Relaxed structures from a DFT study of interstitial H in In3AlAs4 (P-43m)

They can include metastable forms and reference structures, such as a clean host or a free molecule. Learned potentials proposed many of the starting structures, and made any amorphous part.

A periodic cell (Al6As24HIn18, charge +1), relaxed in r2SCAN+rVV10 with forces of up to 0.34 eV/Å left:
49
Lattice="-5.9727 -5.9727 5.9727 -5.9727 5.9727 5.9727 -5.9727 0 -11.9455" pbc="T T T"
As -10.497 -1.462 -7.392
As -7.404 1.39 -7.412
As -10.469 4.483 -7.432
In -8.919 -3.011 -5.984
Al -11.939 -0.036 -5.972
Al -5.989 -0.043 -5.995
In -8.928 2.932 -5.958
Al -11.663 5.691 -5.702
As -4.601 1.434 -4.607
As -10.472 -4.534 -4.5
As -13.359 -1.469 -4.539
As -7.39 -1.46 -4.537
As -10.513 1.394 -4.55
As -13.393 4.475 -4.502
In -3.117 -0.083 -3.117
In -11.955 -3.009 -2.951
In -14.886 -0.011 -2.985
In -8.958 -0.034 -2.999
In -11.917 2.928 -2.957
In -5.987 2.959 -2.987
As -4.545 -1.459 -1.421
As -10.513 -1.444 -1.432
As -13.355 1.392 -1.412
As -7.408 1.4 -1.446
As -10.504 4.515 -1.43
In -8.962 -3.002 -0.013
Al -11.928 -0.032 0.018
Al -5.988 -0.017 -0.018
In -8.952 2.948 -0.009
As -13.374 -1.452 1.431
As -7.404 -1.448 1.416
As -10.506 1.408 1.434
As -4.567 1.393 1.444
As -7.397 4.512 1.425
In -5.881 -2.959 2.913
In -14.894 -0.032 3.02
In -8.961 -0.032 2.977
In -2.994 -0.011 2.993
In -6.005 2.946 3
In -11.938 2.952 2.989
As -7.686 -4.332 4.274
As -10.55 -1.426 4.53
As -7.4 1.374 4.541
As -13.368 1.42 4.559
H -6.974 -5.385 5.13
In -8.944 2.942 5.939
In -9.061 -2.936 6.045
Al -11.958 -0.01 5.977
As -10.481 1.388 7.396
